Task: estimate the r2SCAN+rVV10 result for IrOCl3 [P42/mnm].
Answer: total magnetic moment per atom 0.00 Bohr magnetons per atom